Computed values

When SnSiGe2 in Pmn21 is calculated with DFT-HSE06, the formation energy referenced to the Pmn21 phases of SnGe$_{3}$ and SnSi$_{3}$ is 6.658 meV atom⁻¹.